Computed values

Formula & Symmetry & Case & Functional & Result \\
\hline
Ta2Cu2CS2 & P-3m1 & - & r²SCAN & density ρ 9.44 g/cm^3; decomposition energy (negative if stable) 245 meV/atom; cohesive energy 5.84 eV/atom; DOS at the Fermi level 0.27 per eV per atom \\
HgCd$_4$TeSe$_4$ & #82 & - & r2SCAN+rVV10 & density ρ 6.12 g/cm^3; decomposition energy (negative if stable) 36 meV/atom; cohesive energy 2.51 eV/atom \\
Sr$_9$Y$_2$Bi$_2$Se$_9$ & #12 & NM calculation & r²SCAN & density ρ 5.08 g/cm^3; cohesive energy 4.44 eV/atom \\
Zr$_3$TeO$_8$ & #2 & - & r²SCAN & density ρ 5.90 g/cm^3; decomposition energy (negative if stable) 45 meV/atom; cohesive energy 6.54 eV/atom \\
MgCd$_3$Sb$_8$Si$_2$Br$_{16}$ & #156 & - & r2SCAN+rVV10 & density ρ 4.49 g/cm^3; decomposition energy (negative if stable) 38 meV/atom; cohesive energy 2.79 eV/atom \\
Ti3C2O & P-3m1 & - & r²SCAN & density ρ 5.04 g/cm^3; cohesive energy 7.00 eV/atom; DOS at the Fermi level 0.293 per eV per atom \\
Cu$_3$Mg$_2$AsO$_6$ & #12 & - & r²SCAN & density ρ 5.18 g/cm^3; decomposition energy (negative if stable) 6 meV/atom; cohesive energy 4.55 eV/atom \\
Nb$_4$N$_5$ & #71 & - & r²SCAN & density ρ 7.67 g/cm^3; cohesive energy 6.67 eV/atom; DOS at the Fermi level 0.247 per eV per atom \\
Ir$_2$TaO$_6$ & #136 & - & r²SCAN & density ρ 10.97 g/cm^3; decomposition energy (negative if stable) 81 meV/atom; cohesive energy 6.04 eV/atom; DOS at the Fermi level 0.20 per eV per atom \\
Mg$_2$ZnO$_3$ & #63 & - & r²SCAN & density ρ 4.76 g/cm^3; decomposition energy (negative if stable) 30 meV/atom; cohesive energy 4.73 eV/atom \\
Ti$_{16}$NiPt$_{16}$Ge$_{16}$ & #217 & - & r²SCAN & density ρ 10.03 g/cm^3; decomposition energy (negative if stable) 27 meV/atom; cohesive energy 5.68 eV/atom \\
CdIn$_2$Zr$_2$S$_8$ & #20 & - & r2SCAN+rVV10 & density ρ 4.24 g/cm^3; cohesive energy 4.54 eV/atom \\
SrCa3Lu8O16 & Pm & - & r²SCAN & density ρ 8.29 g/cm^3; decomposition energy (negative if stable) 26 meV/atom; cohesive energy 6.79 eV/atom \\
Gd$_5$Si$_3$O$_{12}$N & #176 & - & r²SCAN & density ρ 6.64 g/cm^3; decomposition energy (negative if stable) 50 meV/atom; cohesive energy 6.81 eV/atom \\
TiFeB$_6$ & #31 & - & r²SCAN & density ρ 4.56 g/cm^3; decomposition energy (negative if stable) 33 meV/atom; cohesive energy 6.26 eV/atom; DOS at the Fermi level 0.17 per eV per atom \\
HgTi15O32 & C2/m & no spin & r2SCANh & density ρ 4.70 g/cm^3 \\
NaAgMgSiO$_4$ & #7 & - & r²SCAN & density ρ 3.99 g/cm^3; cohesive energy 5.01 eV/atom \\
Zr$_2$GeSeS$_4$ & #62 & - & r²SCAN & density ρ 3.76 g/cm^3; decomposition energy (negative if stable) 13 meV/atom; cohesive energy 5.08 eV/atom \\
SrTa$_2$O$_6$ & #60 & - & r²SCAN & density ρ 7.49 g/cm^3; decomposition energy (negative if stable) 41 meV/atom; cohesive energy 7.12 eV/atom \\
Hf6C4S3 & P3m1 & - & r²SCAN & density ρ 10.09 g/cm^3; cohesive energy 7.27 eV/atom; DOS at the Fermi level 0.388 per eV per atom \\
Sc$_2$RhIn & #225 & - & r²SCAN & density ρ 6.60 g/cm^3; decomposition energy (negative if stable) 134 meV/atom; cohesive energy 4.66 eV/atom; DOS at the Fermi level 0.55 per eV per atom \\
Na2Mg5Al4P8 & P1 & - & r²SCAN & density ρ 2.21 g/cm^3; decomposition energy (negative if stable) 68 meV/atom; cohesive energy 3.47 eV/atom \\
Mo$_3$S$_3$Br & #148 & - & r²SCAN & density ρ 5.53 g/cm^3; decomposition energy (negative if stable) 11 meV/atom; cohesive energy 4.68 eV/atom \\
YScGa4 & Imm2 & - & r²SCAN & density ρ 6.03 g/cm^3; decomposition energy (negative if stable) 41 meV/atom; cohesive energy 3.91 eV/atom; DOS at the Fermi level 0.51 per eV per atom \\